Calculated properties

KTaO3 in Pm-3m by RS-DDH → median optical excitation energy 9.037 eV
tetragonal LaYAl2O6 in No. 123, 2 + 2 superlattice by evGW0@r²SCAN → median optical excitation energy 11.08 eV
cubic CeS2 in No. 225 by B3PW91 → median optical excitation energy 4.046 eV
rhombohedral perovskite KNbO3 by DFT-r2SCAN → median optical excitation energy 6.145 eV
La2S3 in P21/m by GW (G₀W₀@r²SCAN) → median optical excitation energy 6.343 eV
tetragonal SnSe2 in No. 122 by DFT-r2SCAN → median optical excitation energy 4.878 eV
orthorhombic LaAgO3 in No. 40 by DFT-HSE06 → median optical excitation energy 5.716 eV
MgZnC in P4/nmm, 1 + 1 superlattice by B3LYP → median optical excitation energy 5.806 eV
hexagonal KInO2 in No. 194 by DFT-HSE06 → median optical excitation energy 10.66 eV
HfTiGe2O8 in I-4, 1 + 1 superlattice by TASK → median optical excitation energy 8.878 eV
monoclinic Ag4Si2TeSSe4 in No. 8, 1 + 1 superlattice by DFT-r2SCAN → median optical excitation energy 4.712 eV
KScO2 in P63/mmc by DFT-r2SCAN → median optical excitation energy 8.827 eV
rhombohedral ZnCN2 in No. 166 by r²SCAN+D3(BJ) → median optical excitation energy 7.354 eV
tetragonal SrCdBiH in No. 129 by rev-vdW-DF2 → median optical excitation energy 2.634 eV
tetragonal Rb2CuAuC4 in No. 123, 1 + 1 superlattice by DFT-r2SCAN → median optical excitation energy 4.867 eV
tetragonal Ga2Se2Te in No. 109 by r²SCAN+rVV10 → median optical excitation energy 5.160 eV
CdCN2 in R-3m by DFT-PBEsol → median optical excitation energy 6.619 eV
TiGeO4 in P-421m, 2 + 2 superlattice by HSEsol → median optical excitation energy 8.473 eV
rhombohedral K2TaNbO6 in No. 160, 1 + 1 superlattice by DFT-PBEsol (remark: doubtful: two programs disagree under PBEsol) → median optical excitation energy 5.659 eV
tetragonal GeSeS in No. 115, 2 + 2 superlattice by HSE06+D3(BJ) → median optical excitation energy 6.423 eV
cubic Mg3ZnS4 in No. 215 by DFT-HSE06 → median optical excitation energy 8.220 eV
triclinic La4Se3S3 in No. 2, 2 + 2 superlattice by TPSSh → median optical excitation energy 5.439 eV
monoclinic RbKO2 in No. 12, 2 + 2 superlattice by DFT-r2SCAN → median optical excitation energy 10.11 eV
cubic ZrS2 in No. 225 by LAK → median optical excitation energy 3.866 eV
trigonal Rb6TeSe5 in No. 157 by N12-SX → median optical excitation energy 7.034 eV
orthorhombic Cu2GeSSe2 in No. 36 by DFT-HSE06 → median optical excitation energy 4.196 eV
trigonal ZnCdC2N4 in No. 164, 3 + 3 superlattice by BEEF-vdW → median optical excitation energy 6.570 eV
monoclinic Ca2ZnCdP2 in No. 8, 1 + 1 superlattice by DFT-HSE06 → median optical excitation energy 4.186 eV
ST12 Si by TPSS → median optical excitation energy 2.928 eV
tetragonal scheelite BiVO4 in No. 88 by sX-LDA → median optical excitation energy 6.888 eV
CuAgSc2S4 in P2221, 2 + 2 superlattice by DFT-r2SCAN → median optical excitation energy 4.509 eV
tetragonal Zn4S2SeTe in No. 82 by DFT-r2SCAN → median optical excitation energy 5.899 eV